Simulation summary

Compound, Symmetry, System, Functional, Result
Cs3RhF6, R-3, -, PBEsol+DMFT, highest long-lived on-site d-electron moment in the paramagnetic (PM) phase 0.028 μB; max. instantaneous d moment 0.794 μB
FeB4O7, Cmcm, "Al substituting for B (site 2 of 2), 1 in 16", PBEsol+DMFT, highest long-lived on-site d-electron moment in the paramagnetic (PM) phase 3.880 μB; max. instantaneous d moment 3.895 μB
W2Cr2CN3, P-6m2, "Mo-on-W substitution (Mo_W), 25% Mo-doped", PBEsol+DMFT, highest long-lived on-site d-electron moment in the paramagnetic (PM) phase 0.311 μB; max. instantaneous d moment 1.928 μB
Ti4CO, I41md, -, PBEsol+DMFT, highest long-lived on-site d-electron moment in the paramagnetic (PM) phase 0.103 μB; max. instantaneous d moment 1.592 μB; quasiparticle mass renormalisation 1.202
MoPt6Pd, P4/mmm, "Au substituting for Pt (next to 4 Pd and 8 Pt), 1 in 24", PBEsol+DMFT, highest long-lived on-site d-electron moment in the paramagnetic (PM) phase 0.259 μB; max. instantaneous d moment 1.810 μB
YVO3, Pnma, "(001) surface, 5.2 Å film", PBEsol+DMFT, highest long-lived on-site d-electron moment in the paramagnetic (PM) phase 1.906 μB; max. instantaneous d moment 2.135 μB
VSnS2Se2, P-3m1, "Bi substituting for Sn, 1 in 4", PBEsol+DMFT, highest long-lived on-site d-electron moment in the paramagnetic (PM) phase 0.931 μB; max. instantaneous d moment 1.985 μB
Fe5Ni3Ir3Ga, C2, -, PBEsol+DMFT, highest long-lived on-site d-electron moment in the paramagnetic (PM) phase 1.960 μB; max. instantaneous d moment 2.443 μB
LaCrF6, Fm-3m, "Cl substituting for F, 1 in 24", PBEsol+DMFT, highest long-lived on-site d-electron moment in the paramagnetic (PM) phase 2.946 μB; max. instantaneous d moment 3.040 μB
Fe3Co, Cmmm, -, PBEsol+DMFT, highest long-lived on-site d-electron moment in the paramagnetic (PM) phase 2.173 μB; max. instantaneous d moment 2.542 μB
Co4N (tetracobalt nitride), Pm-3m, "Cd-on-Co substitution (Cd_Co) (14-fold site), 3.12% Cd-doped", PBEsol+DMFT, highest long-lived on-site d-electron moment in the paramagnetic (PM) phase 1.747 μB; max. instantaneous d moment 1.910 μB
HfFe2B2, I4/mmm, -, PBEsol+DMFT, highest long-lived on-site d-electron moment in the paramagnetic (PM) phase 1.085 μB; max. instantaneous d moment 2.004 μB
Mg2Cd3S4Te, I-4m2, "Cu substituting for Mg, 25% Cu", PBEsol+DMFT, highest long-lived on-site d-electron moment in the paramagnetic (PM) phase 0.000 μB; max. instantaneous d moment 0.162 μB
MnPt3, P6_3/mmc, -, PBEsol+DMFT, highest long-lived on-site d-electron moment in the paramagnetic (PM) phase 3.950 μB; max. instantaneous d moment 4.055 μB
Mn4CoCu3Zn8, Fmmm, -, PBEsol+DMFT, highest long-lived on-site d-electron moment in the paramagnetic (PM) phase 3.034 μB; max. instantaneous d moment 3.255 μB
W6IrCo, Pm-3, "Au-on-Ir substitution (Au_Ir), 1-in-4 replacement", PBEsol+DMFT, highest long-lived on-site d-electron moment in the paramagnetic (PM) phase 0.448 μB; max. instantaneous d moment 1.548 μB
BaCu2O3, P2/m, -, PBEsol+DMFT, highest long-lived on-site d-electron moment in the paramagnetic (PM) phase 0.790 μB; max. instantaneous d moment 0.920 μB
MoVS2Se2, P-6m2, -, PBEsol+DMFT, highest long-lived on-site d-electron moment in the paramagnetic (PM) phase 0.583 μB; max. instantaneous d moment 1.848 μB
Co2PtAl3, P2/m, -, PBEsol+DMFT, highest long-lived on-site d-electron moment in the paramagnetic (PM) phase 0.214 μB; max. instantaneous d moment 1.341 μB; quasiparticle mass renormalisation 1.404
LaPd2O4, I41/a, "neutral La vacancy, 28-atom cell", PBEsol+DMFT, highest long-lived on-site d-electron moment in the paramagnetic (PM) phase 0.474 μB; max. instantaneous d moment 1.258 μB
IrCoNiAl3, Amm2, -, PBEsol+DMFT, highest long-lived on-site d-electron moment in the paramagnetic (PM) phase 0.334 μB; max. instantaneous d moment 1.356 μB; quasiparticle mass renormalisation 1.447
GeTiSe3, R-3, "sheet, 1 layer", PBEsol+DMFT, highest long-lived on-site d-electron moment in the paramagnetic (PM) phase 0.451 μB; max. instantaneous d moment 1.548 μB; quasiparticle mass renormalisation 1.503
ZrFePd4, F-43m, -, PBEsol+DMFT, highest long-lived on-site d-electron moment in the paramagnetic (PM) phase 2.895 μB; max. instantaneous d moment 2.942 μB
NbAsTe, C2/m, -, PBEsol+DMFT, highest long-lived on-site d-electron moment in the paramagnetic (PM) phase 0.134 μB; max. instantaneous d moment 1.723 μB; quasiparticle mass renormalisation 1.074